InAl2As2Sb (Imm2), -3% uniaxial strain along [001]
functional: r2SCAN
average electron effective mass: 0.10 m_e

Sn<sub>3</sub>SO<sub>6</sub> (Cmcm), in the Pb<sub>3</sub>SO<sub>6</sub> lattice
functional: r²SCAN+rVV10
average electron effective mass: 0.72 m_e

GeSc2S2Te2 (I-4m2)
functional: PBE
average electron effective mass: 0.48 m_e

SnZnO<sub>2</sub> (Aem2)
functional: LDA
average electron effective mass: 0.65 m_e